DFT results

β-Si3N4, Si antisite on the N site neighboring Si-site Mg, on N bonded to 3 Si at 1.74 Å on average, magnetization 0 μB per cell at charge -1 and 1 μB per cell at charge -2, not the lowest-energy form at charge -1; HISS + one-dimensional multiphonon theory with HSE06 coupling (remark: from an extrapolated curve; depends on where the coupling is taken; such values missed their lab check badly, and real capture can be far faster); direct multiphonon capture cross-section at 300 K (electron capture at charge -1) 7.9e-19 cm²
splitting of an acac ligand from adsorbed Ru(acac)3, giving adsorbed Ru(acac)2 and co-adsorbed acac, on the ruthenium (10-15) surface precovered with 4.1 CH3 per square nanometre, 1.69 nm² cell, acac: acetylacetonate; harmonic transition-state theory on r²SCAN+rVV10//rev-vdW-DF2 (remark: the same calculation in rev-vdW-DF2 missed its lab check on clean surfaces' barriers; any barrier to entering the layer is left out; may be too fast, as any rise to the separated fragments isn't counted); log10 of the reaction probability per collision from the gas (300 °C, if the layer doesn't block it) 0.0
a-In–Ga–Zn–O with cation ratio In:Ga:Zn = 5:1:6, Zn atom (bonded to 4 O; to 5 O without the defect; 3.76 Å from the defect) at an O vacancy holding one H (charge -1; as H on metal; the missing O was bonded to 4 Zn; nearest metals Zn at 1.8 Å, Zn at 1.9 Å, Zn at 2.1 Å, Zn at 2.1 Å and Ga at 3.5 Å); r2SCAN meta-GGA (remark: such values missed their lab check; a learned potential made the glass; it may ionize in a larger cell; metals trap two of the electrons, and in HSE06 such forms are almost never as stable as charge +1); quadrupole coupling C_Q of ⁶⁷Zn -18.1 MHz; field-gradient asymmetry η 0.57
HF-dosed clean amorphous InGaZnO4, 1.7 HF/nm², recoil ejection of F from the surface, F atom 0.36 Å below the topmost atom, with 1 F-Ga bond to the surface, recoil along the outward surface normal, 1.16 nm² cell, 0 K; r2SCAN meta-GGA (remark: a learned potential made the glass); length of its F-Ga bond to the surface (before the kick) 1.78 Å; Bader charge of the kicked F (before the kick) -0.74 e; mean Bader charge of the Ga bonded to it (before the kick) 1.94 e
amorphous Ga-Zn-O with Ga:Zn = 1:1, O atom (bonded to 1 Ga and 3 Zn; 2.89 Å from the defect) at interstitial H (charge -1; as H on metal; nearest metals Zn at 1.6 Å, Zn at 2.0 Å, Zn at 3.2 Å, Ga at 3.2 Å and Zn at 3.5 Å); HSE06 on r²SCAN geometries (remark: such values missed their lab check; a learned potential made the glass; usually not the lowest form at this charge; the sign means little, as η is near 1); quadrupole coupling C_Q of ¹⁷O -2.47 MHz
amorphous In-Ga-O with In:Ga = 1:2, O atom (of a hydroxyl; neighbours Ga at 1.97 Å (which has 4 O), In at 2.21 Å (6 O), In at 2.42 Å (6 O); H at 0.995 Å; 1.0 Å from the defect) at interstitial H (charge +1; as a hydroxyl; nearest metals Ga at 2.3 Å, In at 2.6 Å, In at 2.6 Å, Ga at 2.7 Å and Ga at 2.7 Å), broadening of 1 eV, energy axis shifted so the ZnO peak matches experiment; r²SCAN with a full core hole (remark: such values missed their lab check; a learned potential made the glass); onset of the O K-edge absorption (where the cross-section reaches 0.25 Mb) 533.73 eV; centroid of the O K-edge absorption (over 528 to 548 eV) 539.47 eV; peak energy of the O K-edge absorption (the only peak) 539.0 eV
planar-constrained hexagonal h-AlN with 16.7% of the cations replaced by Zn and 16.7% by Zr, in-plane lattice fixed to that of wurtzite (0001) at 0% biaxial strain, one Al32Zn8Zr8N48 special quasirandom structure; r2SCAN meta-GGA (remark: not checked against measurements); energy relative to the wurtzite film 316.9 meV per formula unit
reaction Ir(C2H4)2(Cp)* → Ir(C2H4)(Cp)* + C2H4* on Ir(111) precovered with 1.9 (Cp) per nm², supercell area of 1.61 nm²; harmonic transition-state theory on rev-vdW-DF2 (remark: this method missed its lab check on clean surfaces' barriers; the layer has a lower arrangement that the search missed; the barrier may be too high, as the path starts above the reactants' lowest state; may be too fast, as any rise to the separated fragments isn't counted); log10 of the forward rate constant in s⁻¹ (200 °C) -0.8; log10 of the forward rate constant in s⁻¹ (300 °C) 1.6; log10 of the forward rate constant in s⁻¹ (400 °C) 3.2; log10 of the reaction probability per collision from the gas (300 °C, if the layer doesn't block it) -7.4
amorphous Ga-Zn-O with Ga:Zn = 1:5, Ga atom (bonded to 4 O; 3.72 Å from the defect) at an O vacancy holding two H (charge 0; as two H on metals; the missing O was bonded to 1 Ga and 3 Zn; nearest metals Zn at 1.6 Å, Ga at 2.0 Å, Zn at 2.2 Å, Zn at 2.3 Å and Ga at 3.3 Å); LAK on r²SCAN geometries (remark: such values missed their lab check; a learned potential made the glass); quadrupole coupling C_Q of ⁷¹Ga -17.3 MHz
cubic Sc2O3, vacancy on the Sc sublattice neighboring O-site N, minimum-energy configuration at every charge state; DD-r²SCAN (remark: not checked against measurements); transition level above valence band (+2/+1) 2.58 eV; pressure coefficient of the transition level's height above the valence band (+2/+1) -20 meV/GPa; pressure coefficient of the transition level's depth below the conduction band (+2/+1) 29 meV/GPa
zinc blende Zn0.67Mg0.33O with Se on 4.17% of the anion sites, stress-free, one quasi-random Zn32Mg16O46Se2 cell; HSE06 on r²SCAN+rVV10 geometries (remark: not checked against measurements); energy relative to the wurtzite phase 28.6 meV per formula unit
MgZnO2 (Pmc21), interstitial Li atom, ordered structure, atoms exchanged with the bulk elements; r²SCAN with HSE06 band edges (remark: a lower state may be missing; not checked against measurements); formation energy with Fermi level in mid gap -1.41 eV; most stable charge with Fermi level in mid gap 1 e
Nb diffusion in bulk Mo; RPBE (remark: the same calculation in r2SCAN missed its lab check); energy of the substitutional Nb above the most stable state of Nb there 0.00 eV; energy of the pair of substitutional Nb and a vacancy on Mo sites above the most stable state of Nb there 2.75 eV
amorphous In-Ga oxide (In:Ga = 1:1), O atom (bonded to 2 In and 1 Ga; 2.66 Å from the defect) at an O vacancy (charge 0; the missing O was bonded to 1 In and 2 Ga; nearest metals Ga at 1.5 Å, Ga at 1.7 Å, In at 2.3 Å, In at 3.5 Å and In at 3.6 Å); r2SCAN meta-GGA (remark: such values missed their lab check; a learned potential made the glass); quadrupole coupling C_Q of ¹⁷O 6.01 MHz; field-gradient asymmetry η 0.44
BP (F-43m), Cu interstitial at the (111) coherent twin boundary, rotation-type twin boundary, +1 charge state, with respect to its preferred bulk site on the energetically favored side of the polar interface; HSE06 on r²SCAN geometries (VASP) (remark: not checked against measurements; uncertain by about 0.005 eV from the potential step across the fault); site energy (2.3 Å from the fault's middle towards the cation face, beside 4 B) 0.040 eV; site energy (3.0 Å from the fault's middle towards the anion face, beside 4 B) -0.002 eV
Sc-substituted rutile TiO2 (8-f.u. supercell, 2 Sc_Ti, 1 oxygen vacancy), coherent epitaxial (101) film on MoO2, most stable of the arrangements tested, P1 structure, in the ideal rutile frame; DFT (PBEsol) (remark: not checked against measurements; the film keeps a shear from its dopants' order); lattice constant a 4.631 Å; lattice constant b 4.849 Å; lattice constant c 3.020 Å
Al(N(CH3)2)F bound to the mixed Al–Ru termination of RuAl(110); r²SCAN+rVV10//rev-vdW-DF2 (remark: the same calculation in rev-vdW-DF2 missed its lab check; the slab's lower magnetic state isn't used); formation energy (against Al(s), CH4(g), NH3(g), HF(g) and H2(g)) -1.78 eV
hydroxylated α-cristobalite SiO2(101) (single silanols, 4.9 OH/nm²), band of the O-H stretch of hydrogen-bonded OH bonded to Hf and Si (one mode per cell) at the reacting site before the step O-HfBr3* + NH3 → O-HfBr2(NH2)* + HBr (earlier: HfBr4 binds at O-H and loses Br as HBr), 1.6 nm² surface cell; DFT (PBEsol) (remark: not checked against measurements; rough, from few k-points); infrared intensity (per cell, summed over both in-plane directions) 950 km/mol
cubic La2O3 (Ia-3), interstitial Cl, with the pure elements as reservoirs; rev-vdW-DF2 with HSE06 band edges (remark: a lower state may be missing; the guest may have taken a host atom's site; not checked against measurements); formation energy with Fermi level in mid gap -0.22 eV; most stable charge with Fermi level in mid gap -1 e
2H-WS2 (space group P63/mmc) with Cl replacing 1.56% of the S atoms (5.7×10²⁰ cm⁻³), bulk layered, fixed cell of the undoped crystal (r2SCAN+rVV10), periodic neutral dopants, mirror-only m site, SOC excluded; r²SCAN on r²SCAN+rVV10 geometries (remark: not checked against measurements; another form is close in energy, and other methods may prefer it); calculated mean energy of the majority-spin impurity band in the gap (above the valence band edge) 0.76 eV; calculated bottom of the majority-spin impurity band in the gap (above the valence band edge) 0.71 eV; calculated top of the majority-spin impurity band in the gap (above the valence band edge) 0.79 eV; filling of the majority-spin impurity band in the gap 100 %; share on Cl of the majority-spin impurity band in the gap 11 %; share on Cl's neighbors of the majority-spin impurity band in the gap 59 %
a-In–Ga–Zn–O with cation ratio In:Ga:Zn = 5:1:3, O atom (bonded to 3 In and 1 Zn; 2.75 Å from the defect) (the higher in coupling of 2 such) at an O vacancy with one H 2.5 Å away (charge -1; as H on metal; the missing O was bonded to 2 In, 1 Ga and 1 Zn; the metals nearest to the vacant site are In at 1.8 Å, In at 1.9 Å, In at 2.7 Å, In at 3.3 Å and Ga at 3.6 Å); r2SCAN meta-GGA (remark: such values missed their lab check; a learned potential made the glass; it may ionize in a larger cell; metals trap two of the electrons, and in HSE06 such forms are almost never as stable as charge +1); quadrupole coupling C_Q of ¹⁷O 1.66 MHz; field-gradient asymmetry η 0.40
NiSi (Pnma), Nb hopping between interstitial positions, short axis b, intermediate axis a, long axis c; r2SCAN meta-GGA (remark: not checked against measurements; the whole cell distorts, so it may depend on the cell's size); migration barrier (along [010]) 2.50 eV; migration barrier (within the (001) plane) 2.66 eV; migration barrier (in all three dimensions) 2.84 eV; solution energy at the highest saddle (against bulk Nb) 4.99 eV; migration barrier as a true interstitial, never resting on a host atom's site 1.47 eV
clean W(110), band of the C-O stretch of O bonded to C and two W (one mode per cell) at the reacting site after the step Ru(dmbd)(CO)3 → Ru(dmbd)(CO)2* + CO* (dmbd = 2,3-dimethylbutadiene), 1.1 nm² surface cell; DFT (PBEsol) (remark: the product may have lower forms); mean length of the stretching bonds 1.374 Å
amorphous In-Ga-O with In:Ga = 2:1, O atom (neighbours Ga at 2.01 Å (which has 6 O), In at 2.07 Å (6 O), In at 2.11 Å (6 O)), no defects, quench #3, broadening = 1 eV, energy calibrated to expt. ZnO peak; r²SCAN with a full core hole (remark: such values missed their lab check; a learned potential made the glass); onset of the O K-edge absorption (where the cross-section reaches 0.25 Mb) 531.18 eV; centroid of the O K-edge absorption (over 528 to 548 eV) 538.44 eV; peak energy of the O K-edge absorption (1st of 2 peaks) 533.4 eV; peak energy of the O K-edge absorption (2nd of 2 peaks) 539.6 eV
pristine surface of amorphous Al2O3, C atom (in C2H3O2; bonded to 3 H and C) of reacted acetic acid (split into C2H3O2 (on Al) and H (on O)), adsorbed at an areal density of 0.90/nm²; PBEsol ΔSCF on r²SCAN+rVV10 geometries (remark: not checked against measurements; one small patch, and a learned potential made the glass; other products may be lower); core-level C 1s binding-energy shift (relative to C bonded to 3 H and C in gaseous AcOH) -0.57 eV
the reaction SiHF2* → SiHF* + F* on Co/Si-terminated CoSi2(110); rev-vdW-DF2; F-Si distance in the transition state (breaking bond) 2.62 Å; magnitude of the transition state's imaginary frequency (rigid slab) 43 cm-1; net Bader charge on the adsorbate in the transition state -0.51 e; zero-point correction to the forward barrier -0.03 eV
V_O near the interfaces of a HfO2/SiO2 bilayer on Si(110), site bound to 2 Si in amorphous SiO2, 1.2 Å from interface 1, where SiO2 meets the upper (110) face of silicon; HISS (remark: one site in one model; the defect moves or rebonds away from this site; a charge may be bound only by the small cell; the same calculation in HSE06 missed its lab check); effective correlation energy U (charge -1) 0.28 eV
H interstitial in amorphous Sn-Zn-O (Sn:Zn = 2:1), +1 charge state, OH with O bonded to Zn×3 (2.00/2.01/2.08 Å), d(H···O) = 2.21 Å to the next O; r2SCAN meta-GGA (remark: a learned potential made the glass; this method's wavenumbers just missed their lab check); harmonic O-H stretch wavenumber 3567 cm-1; O-H bond length 0.976 Å; Bader charge of H 0.61 e
TaN (P-6m2), (01-12) surface, WC-type structure, 16.3 Å slab, cut between atomic planes 0.42 Å apart, with N outermost on one side and Ta on the other, reconstructed in a cell of 2.94 × 11.69 Å, on the side cut with Ta outermost, for the outermost Ta atom; r2SCAN meta-GGA (remark: r2SCAN probably overstates the clean faces' magnetism); Bader charge 0.97 e; shortest Ta-N distance 2.124 Å; atomic magnetic moment 0.47 μB
reaction of the F⁻ anion with Si(OH)F2–GeH3 (model compound for SiGe) that cleaves the Si–Ge linkage in water, extra explicit waters: 3, etchant: 1 M, mechanism: associative; ωB97M-V/C-PCM//B3LYP-D4 (remark: this method missed its lab check); Gibbs energy of the reactant complex relative to the separated reactants (25 °C) 15.4 kJ/mol; Gibbs energy of the first intermediate relative to the separated reactants (adduct, 25 °C) -17.9 kJ/mol; Gibbs energy of the second transition state relative to the separated reactants (Si-Ge breaks, 25 °C) 27.9 kJ/mol; Gibbs energy of the second intermediate relative to the separated reactants (with the bond broken and a new group on the center, 25 °C) 10.1 kJ/mol; Gibbs energy of the third intermediate relative to the separated reactants (with the bond broken and a new group on the center, 25 °C) 24.8 kJ/mol; Gibbs energy of the product complex relative to the separated reactants (25 °C) -114.5 kJ/mol
monoclinic HfO2 (P21/c), O-site C, substitutional on Wyckoff letter e (multiplicity 4), CN(Hf) = 3, CN(O) = 1, overall mean neighbour distance 2.19 Å; r2SCAN meta-GGA (remark: this charge state isn't settled); Bader charge of the C atom (defect charge +6) 2.34 e
pristine Cu2O(111), C atom (in C4H10Al; bonded to 3 H and C, and to Cu of the surface; one of 2 alike) of reacted AlEt3 (split into C4H10Al (on Cu and O) and C2H5O (with O from the slab, with no bond to the surface)), adsorbed at an areal density of 0.81/nm²; r²SCAN on r²SCAN+rVV10 geometries (remark: another termination may be more stable; the surface is metastable, as it has a lower form; other products may be lower); Bader charge of C (ground state) -0.09 e; Bader charge of C (with the core hole, counting its charge) -1.09 e; adsorbate's gain of Bader electrons with the core hole (which overstates the charge transfer) 0.25; range of the initial-state C 1s shifts over the like atoms (highest less lowest) 0.06 eV